Simulation summary

Formula, Symmetry, System, Functional, Result
LiInSi₂O₆ clinopyroxene, -, "gap: HSE06, wavelength: 589, thickness: 500", r²SCAN with independent particles and HSE06's gap, spread in the absorption edge across light polarizations 0.59 eV; α(589 nm) 0.00 per μm; photovoltaic efficiency limit for an absorber thickness of 500 nm 0.0 %; independent-particle electronic dielectric constant 2.77; Abbe number 65.1
Cu7TlP16, P1, "gap: HSE06, wavelength: 589, thickness: 500", r²SCAN with independent particles and HSE06's gap, spread in the absorption edge across light polarizations 0.06 eV; α(589 nm) 23.20 per μm; photovoltaic efficiency limit for an absorber thickness of 500 nm 11.7 %; independent-particle electronic dielectric constant 14.98
wurtzite-stannite Cu₂MgSiSe₄, -, "gap: HSE06, wavelength: 589, thickness: 500", r²SCAN+rVV10 with independent particles and HSE06's gap, spread in the absorption edge across light polarizations 0.19 eV; α(589 nm) 0.00 per μm; photovoltaic efficiency limit for an absorber thickness of 500 nm 15.4 %; independent-particle electronic dielectric constant 6.59
Al7Ge8SbO28, P1, "gap: HSE06, wavelength: 589, thickness: 500", r²SCAN with independent particles and HSE06's gap, spread in the absorption edge across light polarizations 0.05 eV; α(589 nm) 0.00 per μm; photovoltaic efficiency limit for an absorber thickness of 500 nm 0.0 %; independent-particle electronic dielectric constant 3.06; Abbe number 45.1
La2NBr2F, Ibam, "gap: G0W0, wavelength: 589, thickness: 500", r²SCAN with independent particles and G0W0's gap, spread in the absorption edge across light polarizations 0.22 eV; α(589 nm) 0.00 per μm; photovoltaic efficiency limit for an absorber thickness of 500 nm 0.0 %; independent-particle electronic dielectric constant 4.14; Abbe number 33.6
BaAg2GeS4, I-42m, "gap: HSE06, wavelength: 589, thickness: 500", r²SCAN with independent particles and HSE06's gap, spread in the absorption edge across light polarizations 0.24 eV; α(589 nm) 0.00 per μm; photovoltaic efficiency limit for an absorber thickness of 500 nm 3.2 %; independent-particle electronic dielectric constant 5.73
calcium magnesium nitride (CaMg₂N₂), "P3̄m1, trigonal", "gap: HSE06, wavelength: 589, thickness: 500", r²SCAN with independent particles and HSE06's gap, spread in the absorption edge across light polarizations 0.08 eV; α(589 nm) 0.00 per μm; photovoltaic efficiency limit for an absorber thickness of 500 nm 2.2 %; independent-particle electronic dielectric constant 4.85; Abbe number 15.1
BaCu₂O₂, "I4₁/amd, tetragonal", "gap: HSE06, wavelength: 589, thickness: 500", r²SCAN with independent particles and HSE06's gap, spread in the absorption edge across light polarizations 0.70 eV; α(589 nm) 0.00 per μm; photovoltaic efficiency limit for an absorber thickness of 500 nm 7.2 %; independent-particle electronic dielectric constant 4.99
Mg₃SeS₂, "Cmc2₁, orthorhombic", "gap: HSE06, wavelength: 589, thickness: 500", r²SCAN with independent particles and HSE06's gap, spread in the absorption edge across light polarizations 0.13 eV; α(589 nm) 0.00 per μm; photovoltaic efficiency limit for an absorber thickness of 500 nm 0.0 %; independent-particle electronic dielectric constant 4.04; Abbe number 22.3
HfSnS3, Pnma, "gap: HSE06, wavelength: 589, thickness: 500", r²SCAN+rVV10 with independent particles and HSE06's gap, spread in the absorption edge across light polarizations 0.66 eV; α(589 nm) 0.80 per μm; photovoltaic efficiency limit for an absorber thickness of 500 nm 17.1 %; independent-particle electronic dielectric constant 8.22
Ba3Sc4O9, R-3, "gap: HSE06, wavelength: 589, thickness: 500", r²SCAN with independent particles and HSE06's gap, spread in the absorption edge across light polarizations 0.05 eV; α(589 nm) 0.00 per μm; photovoltaic efficiency limit for an absorber thickness of 500 nm 0.0 %; independent-particle electronic dielectric constant 4.02; Abbe number 36.6
double perovskite calcium orthotellurate, -, "gap: HSE06, wavelength: 589, thickness: 500", r²SCAN with independent particles and HSE06's gap, spread in the absorption edge across light polarizations 0.06 eV; α(589 nm) 0.00 per μm; photovoltaic efficiency limit for an absorber thickness of 500 nm 0.0 %; independent-particle electronic dielectric constant 3.30; Abbe number 50.7